Simulation summary

crystal & symmetry & system & functional & remark & result \\
\hline
Rh(C2H4)2(acac) adsorbate on Rh(111) in the presence of 10.2 pre-adsorbed O atoms per nm² & - & 1.57 nm² cell, acac: acetylacetonate & r²SCAN+rVV10//rev-vdW-DF2 & the same calculation in rev-vdW-DF2 missed its lab check on clean surfaces; the energy of spin polarization is rev-vdW-DF2's; includes a transfer of charge that depends on the cell, and is probably overstated; it may split as it lands; the slab's lower magnetic state isn't used; it binds differently on the clean surface & change in adsorption energy from the clean surface (positive if weaker) 1.38 eV \\
cubic copper (Cu) & Fm-3m, no. 225 & substitutional Al-Mo pair (both on Cu sites), supercell, N_sites = 108 & DFT-r2SCAN & - & Al-Mo distance (in the most stable configuration found) 2.64 Å \\
SiH(NMe2)3 adsorbed on bare GaN(10-10) & - & molecular adsorption, coverage 1.01 nm⁻² & r²SCAN+rVV10 & at best metastable, as a reacted form is lower in r2SCAN+rVV10 & shortest bond from adsorbate N to surface Ga 2.19 Å; largest change in Si-N bond length on adsorption 0.083 Å; largest change in C-N bond length on adsorption 0.048 Å; largest change in Si-H bond length on adsorption -0.030 Å \\
amorphous In2O3 & - & O atom (bonded to 3 In; 3.51 Å from the defect) at an O vacancy (charge 0; the missing O was bonded to 4 In; nearest metals In at 1.7 Å, In at 2.2 Å, In at 2.3 Å, In at 2.6 Å and In at 3.8 Å) & HSE06 on r²SCAN geometries & such values missed their lab check; a learned potential made the glass; it may ionize in a larger cell; includes a lasting rearrangement of the glass & quadrupole coupling C_Q of ¹⁷O 3.00 MHz \\
4H-SiC (P63mc) doped with 7.6×10²⁰ cm⁻³ S (1.56% of the Si sublattice) & - & periodic array of neutral dopants, site beside 4 C (hexagonal), at the undoped r2SCAN lattice, site symmetry m & DFT-r2SCAN & not checked against measurements; another form is close in energy, and other methods may prefer it & lattice strain along c if the cell were freed -0.013 %; lattice strain perpendicular to c if the cell were freed 0.104 %; linear lattice strain per dopant density 0.85 Å³; calculated change in the band gap from the dopants' lattice strain alone 0.006 eV \\
wurtzite ZnO with Na on 16.7% of the cation sites and Y on 16.7% of the cation sites & - & stress-free, one quasi-random Zn32Na8Y8O48 cell, single domain & r²SCAN+rVV10 & not checked against measurements & elastic constant C11 127 GPa; elastic constant C12 86 GPa; elastic constant C13 73 GPa; elastic constant C33 133 GPa; elastic constant C44 32 GPa \\
reaction IrCp(CO)* → Ir(Cp)* + CO* on Ir(211) & - & - & harmonic transition-state theory on RPBE//rev-vdW-DF2 & an adsorbate's ring lies on the surface, and has nearly left its metal & log10 of the forward rate constant in s⁻¹ (200 °C) 7.5; log10 of the forward rate constant in s⁻¹ (300 °C) 8.5; log10 of the forward rate constant in s⁻¹ (400 °C) 9.2 \\
a-Y2Si2O7 & - & one H2O molecule, closest guest–host pair H···O at 1.55 Å, in one cell's bottleneck centred 1.05 Å from the nearest atom of the glass without the guest & rev-vdW-DF2 on r²SCAN+rVV10 geometries & not checked against measurements; a learned potential made the glass; bonds of the glass change; for the intact gas, which may also react with the glass; what the saddle joins is unconfirmed; the barrier is only a lower bound for its path; a lower path may be missing & barrier to permeation (highest point of the easiest path through the glass, relative to the free gas) 1.36 eV; barrier to diffusion (highest point of the easiest path through the glass, relative to the lowest site) 2.28 eV \\
In-Zn-O in the amorphous phase (In:Zn at. ratio 2:1) & - & In atom (bonded to 5 O; 2.50 Å from the defect) at an O vacancy holding one H (charge +1; as H on metal; the missing O was bonded to 3 In; nearest metals In at 2.1 Å, In at 2.2 Å, In at 2.5 Å, Zn at 3.1 Å and Zn at 3.1 Å) & LAK on r²SCAN geometries & such values missed their lab check, which had only other elements; a learned potential made the glass & quadrupole coupling C_Q of ¹¹⁵In 202 MHz \\
amorphous indium gallium zinc oxide with an atomic ratio of In:Ga:Zn = 1:3:6 & - & H atom (of a hydroxyl; nearest O at 0.981 and 1.69 Å; its O has Ga at 1.96 Å (which has 5 O), Zn at 2.11 Å (5 O)) at interstitial H (charge -1; as a hydroxyl; nearest metals Ga at 2.5 Å, Zn at 2.7 Å, Ga at 2.8 Å, Zn at 2.9 Å and In at 2.9 Å) & DFT-r2SCAN & such values missed their lab check, which had only other elements; a learned potential made the glass; metals trap two of the electrons, and in HSE06 such forms are almost never as stable as charge +1; includes a lasting rearrangement of the glass & quadrupole coupling C_Q of ²H 0.236 MHz; field-gradient asymmetry η 0.04 \\
In-Zn-O in the amorphous phase (In:Zn at. ratio 5:1) & - & In atom (bonded to 5 O; 3.41 Å from the defect) at interstitial H (charge -1; as a hydroxyl; nearest metals Zn at 2.2 Å, In at 2.3 Å, In at 2.6 Å, In at 2.8 Å and In at 3.4 Å) & LAK on r²SCAN geometries & such values missed their lab check, which had only other elements; a learned potential made the glass; it may ionize in a larger cell; metals trap two of the electrons, and in HSE06 such forms are almost never as stable as charge +1 & quadrupole coupling C_Q of ¹¹⁵In -63 MHz \\
protonolysis reaction WCl3I3(g) + HI(g) → WCl2I4(g) + HCl(g) & - & - & ωB97M-V on a saddle from the learned potential OrbMol-v2 & not checked against measurements; DFT didn't confirm this saddle & transition-state electronic energy relative to the separated reactants (singlet path) 82.4 kJ/mol \\